Formula  Symmetry  Method  V/N [Å^3/atom]
Ac2YTl3Te6  C2/m  r²SCAN  39
K3NbSe4  I-43m  HSE  33